{"formula": "TlPbCo2Br8", "sg": "R-3", "xc": "r²SCAN+U+rVV10", "states at Fermi level with spin-orbit coupling [per eV per atom]": 0.67}
{"formula": "CuAg14In", "sg": "Amm2", "xc": "DFT-r2SCAN", "nearest neighbours (Ag–Ag) [Å]": 2.85, "nearest neighbours (Cu–Ag) [Å]": 2.86, "nearest neighbours (Cu–In) [Å]": 2.89}
{"formula": "MgAgSn2", "sg": "No. 123", "xc": "DFT-r2SCAN", "remark": "metallic, and in good metals electrons carry most of the heat", "bulk over shear modulus": 5.43, "longitudinal sound speed [km/s]": 3.30, "transverse sound speed [km/s]": 1.27, "mean sound speed [km/s]": 1.44, "Debye temperature [K]": 152, "minimum lattice thermal conductivity [W/(m K)]": 0.41}
{"formula": "Sc2TiVO6", "sg": "No. 146", "xc": "DFT-HSE06", "calculated band gap [eV]": 1.92}
{"formula": "ZrFe6Ge6", "sg": "No. 71", "xc": "DFT-r2SCAN", "nearest neighbours (Fe–Ge) [Å]": 2.48, "nearest neighbours (Ge–Ge) [Å]": 2.56, "nearest neighbours (Zr–Ge) [Å]": 2.77}
{"formula": "Sc7Zr3", "sg": "C2/m", "xc": "DFT-r2SCAN", "density [g/cm³]": 4.04}
{"formula": "Ce3TaO6Br3", "sg": "No. 176", "xc": "DFT-HSE06", "sizes of the largest moments within atomic spheres (Ce) [μB]": 0.65}
{"formula": "AgAuSe", "sg": "No. 9", "xc": "r²SCAN+rVV10 shifted to the HSE06 gap", "calculated onset above band gap [eV]": 0.28, "onset of direct absorption at 10 per μm [eV]": 2.51, "direct absorption at 589 nm [per μm]": 2.7, "efficiency of an ideal solar cell 0.5 μm thick by direct absorption [%]": 17.9}
{"formula": "SrMgCu2Si2", "sg": "No. 164", "xc": "DFT-r2SCAN", "interband ε2 (3 eV)": 16, "interband ε2 (5 eV)": 7.8}
{"formula": "La4CuZnRh2O12", "sg": "No. 2", "xc": "r²SCAN+U", "quadrupole coupling size (Zn) [MHz]": 7.93, "highest NQR line (Zn) [MHz]": 2.12}
{"formula": "Ni6RhPt5", "sg": "No. 71", "xc": "DFT-r2SCAN", "states at the Fermi level per eV per atom of its element (Ni 3d)": 1.32, "states at the Fermi level per eV per atom of its element (Rh 4d)": 0.88, "states at the Fermi level per eV per atom of its element (Pt 5d)": 0.53}
{"formula": "Rb2CeAcSe4", "sg": "No. 10", "xc": "r²SCAN+rVV10 shifted to the HSE06 gap", "refractive index at 589 nm (perpendicular to the ab plane)": 2.02, "refractive index at 589 nm (along b)": 2.12, "refractive index at 589 nm (along a)": 2.12}